First-principles data

formula  system  functional  work function [eV]
L12 trinickel silicide(110) surface  terminated by NiSi over 2 Ni  r²SCAN  4.6